Computed values

| Formula | System | Functional | Bader charge on the reacting S atom in the transition state [e] | Bader charge on the reacting F atom in the transition state [e] |
|---|---|---|---|---|
| zinc blende ZnS(110), unpassivated | etch step SF4(g) → F (on 1 Zn) + SF3 (on 1 S and 1 Zn) (SF4 breaking its S-F bond), surface area of 1.22 nm² per cell | r2SCAN+rVV10 | 1.96 | -0.69 |